crystal  symmetry  case  functional  remark  result
RbMnCl3  #127  FM configuration  LDA  -  V/N 23.5 Å^3/atom
Ti6Ge2Pt  P-62m  on the lattice of Ti6Ge2Si  r2SCAN-L  -  density of states N(E) averaged over approximately EF ± 0.2 eV 1.286 states/eV per atom
Na3BrI2  Cc  P1 order with 56% unlike pairs  HSE06  doubtful: it includes the strain energy of another functional's geometry  energy relative to the Imm2 ordering -0.589 meV atom⁻¹
Mg2AgAlTe4  #121  -1.5% equibiaxial strain in (100)  vdW-DF-cx  -  CBM effective mass 0.15 m0
NbMoCu2Al4  #5  -  r2SCAN+SOC  -  V/N 14.6 Å^3/atom
AuC6F5  #63  -  r2SCAN+D3(BJ)  -  enthalpy of formation -0.68 eV per atom
VO  #186  -  r2SCAN+SOC  -  density of states N(E) averaged over approximately EF ± 0.4 eV 1.017 states/eV per atom; ΔE relative to R-3m 27.90 meV atom⁻¹
Mn3Pt5  P4/mmm  -  PBEsol  not the ground state  elastic stiffness coefficient c13 176.3 GPa; elastic stiffness coefficient c33 270.7 GPa; elastic stiffness coefficient c44 96.05 GPa; maximum local spin moment 3.586 Bohr magnetons; Poisson's ratio (Voigt–Reuss–Hill average) 0.343; longitudinal wave speed cL in a polycrystal 4.229 km/s
ScGe3  #63  -  MACE-MPA-0 (machine-learned potential)  -  enthalpy of formation -0.40 eV per atom
SrMg2Ti2O7  #8  Cm configuration, 50% heteroatomic pairs  PBEsol  doubtful: it relaxed to a cell whose proportions differ from the given one's by over 8%  enthalpy of formation -2.93 eV per atom
Ba2NiCu3Si2  #156  -  PBEsol  without LO-TO splitting  highest phonon wavenumber at q = 0 (without LO–TO splitting) 340 cm^-1
Hg2CdSTe2  #119  at the lattice parameters of Hg2ZnSTe2  HSE12  -  computed smallest valence-to-conduction band gap at the same k-point 0.945 eV
VSn2  #181  -  PBEsol+DMFT  -  largest lasting magnetic moment of any d shell in the paramagnetic regime 0.803 Bohr magnetons; largest instantaneous d-shell magnetic moment 2.181 Bohr magnetons; QP mass enhancement 1.742
LaZnGa2  #63  -  MACE-MPA-0 (machine-learned potential)  without LO-TO splitting  highest phonon wavenumber at q = 0 (without LO–TO splitting) 217 cm^-1
Li8SnPbO8  Amm2  -  GW (G0W0 from r2SCAN)  -  computed smallest valence-to-conduction band gap at the same k-point 4.136 eV
LaYNi4Si4  #65  -  PBEsol  -  minimum optical phonon frequency ω_min at the Γ point (imaginary modes negative) 114.1 cm^-1